Simulation summary

DFT (PBEsol) run on Mg substituting for Rh at the Σ3 (112)[1-10] symmetric tilt grain boundary in RhAl with the CsCl structure, area per solute atom of 0.87 nm² (remark: not checked against measurements) finished: minimum segregation energy over all sites, relative to a substitutional site in bulk RhAl (negative if bound) = -1.08 eV
G0W0@ωB97X-D3(BJ)//ωB97X-D3(BJ) run on gaseous Mn(EtCp)(OH), name: (ethylcyclopentadienyl)(hydroxo)manganese (remark: not checked against measurements) finished: ionisation energy of occupied level 13, counted from the highest, degenerate levels grouped = 12.2 eV, ionisation energy of occupied level 14, counted from the highest, degenerate levels grouped = 12.3 eV, ionisation energy of occupied level 15, counted from the highest, degenerate levels grouped = 12.4 eV, ionisation energy of occupied level 16, counted from the highest, degenerate levels grouped = 12.8 eV, ionisation energy of occupied level 17, counted from the highest, degenerate levels grouped = 12.8 eV, ionisation energy of occupied level 18, counted from the highest, degenerate levels grouped = 13.4 eV